SiH₃SiHSiH₃ on Si-terminated tetragonal WSi₂(112) with 14.5 preadsorbed F atoms per nm², A = 1.24 nm² / rev-vdW-DF2 (remark: the surface itself rearranges; the layer rearranges into a higher form than its reference, and a lower one may exist; the layer has a lower arrangement that the search missed; may include a further rebuilding of the surface) / shortest bond from adsorbate Si to surface Si 2.41 Å / longest Si-H bond length within the adsorbate 1.50 Å / Si-Si bond length within the adsorbate 2.36 Å
SiH₂N(CH₃)₂ on Si-precovered (8.8 nm⁻²), Si-terminated C54-TiSi₂(111), A = 1.36 nm² / rev-vdW-DF2 / shortest bond from adsorbate Si to surface Si 2.38 Å / C-N bond length within the adsorbate 1.46 Å / N-Si bond length within the adsorbate 1.72 Å / Si-H bond length within the adsorbate 1.49 Å
SiBrI2 adsorbed on Si-terminated Mo5Si3(110) / rev-vdW-DF2 / shortest bond from adsorbate Si to surface Si 2.52 Å / shortest bond from adsorbate I to surface Mo 2.81 Å / Br-Si bond length within the adsorbate 2.38 Å / Si-I bond length within the adsorbate 2.89 Å
SiH₃ on Si-terminated Mo₃Si(110) with 6.7 I atoms per nm² preadsorbed, A = 1.35 nm² / rev-vdW-DF2 / shortest bond from adsorbate Si to surface Si 2.31 Å / shortest bond from adsorbate Si to surface Mo 2.76 Å / shortest bond from adsorbate H to surface Mo 1.86 Å / longest Si-H bond length within the adsorbate 1.60 Å